NaHS in I4/m, +2.4% biaxial strain in the (001) plane, other dimensions held by G0W0+BSE => refractive index at 589 nm including excitonic effects 1.934
Ba2LuWO6 (barium lutetium tungsten oxide) in C2/m by r2SCAN+D3(BJ)-ATM => ΔHf -3.18 eV/atom
Fe5NiGa2 intermetallic in I4/mmm, -3% biaxial strain parallel to (100) by optB86b-vdW => calculated band gap Eg 0.00 eV
ordered Sn0.5Ge0.5Se2 in C2/m, -0.75% biaxial strain parallel to (100) by r2SCAN+D3(BJ) => a-axis lattice constant 13.93 Å, unit cell dimension b 3.689 Å, c 6.394 Å, crystal density 5.755 g cm⁻³, mean nearest-neighbor separation 2.588 Å, minimum first-shell coordination distance d_min of Se 2.558 Å